Computed values

tetragonal BaCs2O12P4 (I-4, No. 82); r²SCAN; Cs 5p orbital occupancy per atom: 6.0; centre of gravity of the occupied Cs 5p states with respect to the top of the valence band: -5.36 eV; Ba 5p orbital occupancy per atom: 5.9; centre of gravity of the occupied Ba 5p states with respect to the top of the valence band: -9.33 eV; P 3p orbital occupancy per atom: 1.2; centre of gravity of the occupied P 3p states with respect to the top of the valence band: -4.96 eV
Nb2RuPdSn2 (I-42d); r²SCAN; Nb 4d orbital occupancy per atom: 4.1; centre of gravity of the occupied Nb 4d states with respect to the top of the valence band: -1.85 eV; Ru 4d orbital occupancy per atom: 7.4; centre of gravity of the occupied Ru 4d states with respect to the top of the valence band: -2.24 eV; Pd 4d orbital occupancy per atom: 9.1; centre of gravity of the occupied Pd 4d states with respect to the top of the valence band: -4.01 eV
rhombohedral PaS8Sb3Tl3 (R-3m, No. 166); r2SCAN+rVV10; Sb 5s orbital occupancy per atom: 1.9; barycentre of the filled part of the Sb 5s band referenced to the Fermi energy: -9.07 eV; Sb 5p orbital occupancy per atom: 2.2; S 3p orbital occupancy per atom: 4.5; barycentre of the filled part of the S 3p band referenced to the Fermi energy: -3.85 eV
monoclinic AuOP2Pr2 (C2/m, No. 12); r²SCAN; Pr 5d orbital occupancy per atom: 1.7; barycentre of the filled part of the Pr 5d band referenced to the Fermi energy: -3.90 eV; Au 5d orbital occupancy per atom: 9.5; barycentre of the filled part of the Au 5d band referenced to the Fermi energy: -5.65 eV; P 3p orbital occupancy per atom: 3.8; barycentre of the filled part of the P 3p band referenced to the Fermi energy: -3.49 eV
rock-salt NTi; r²SCAN; Ti 3d orbital occupancy per atom: 2.5; barycentre of the filled part of the Ti 3d band referenced to the Fermi energy: -4.10 eV; N 2p orbital occupancy per atom: 4.2; barycentre of the filled part of the N 2p band referenced to the Fermi energy: -5.57 eV
orthorhombic AgAuBa3 (Pnma, No. 62); r²SCAN; Ba 5p orbital occupancy per atom: 6.0; barycentre of the filled part of the Ba 5p band referenced to the Fermi energy: -14.54 eV; Ag 4d orbital occupancy per atom: 9.9; barycentre of the filled part of the Ag 4d band referenced to the Fermi energy: -4.84 eV; Au 5d orbital occupancy per atom: 9.8; barycentre of the filled part of the Au 5d band referenced to the Fermi energy: -4.79 eV
Li2ThSnBr8 (P-1); r2SCAN+rVV10; Br 4p orbital occupancy per atom: 5.4; centre of gravity of the occupied Br 4p states with respect to the top of the valence band: -2.18 eV
monoclinic Ir6MnTi5 (P2/m, No. 10); r²SCAN; Ti 3d orbital occupancy per atom: 2.8; barycentre of the filled part of the Ti 3d band referenced to the Fermi energy: -3.02 eV; Mn 3d orbital occupancy per atom: 5.5; barycentre of the filled part of the Mn 3d band referenced to the Fermi energy: -3.26 eV; Ir 5d orbital occupancy per atom: 8.0; barycentre of the filled part of the Ir 5d band referenced to the Fermi energy: -3.62 eV